First-principles data

According to DFT-LDA, the (110) surface plane of orthorhombic scandium platinum silicide (ScPt2Si) (space group Cmcm, #63) (6.9 Å thick film) has a computed electronic band gap of 0.00 eV.
According to HSE12, orthorhombic silver mercury tin telluride (Ag2HgSnTe4) (space group Fmm2, #42) has a computed electronic band gap of 0.52 eV.
According to HSE06+D3(BJ), a sheet of orthorhombic calcium tin sulfide (CaSn2S5) (space group Pmmn, #59) (1-layer slab) has a computed electronic band gap of 2.39 eV.
At the DFT (PBEsol) level, rhombohedral CaZn2TeO6 (space group R3, #146) shows a computed electronic band gap of 1.91 eV.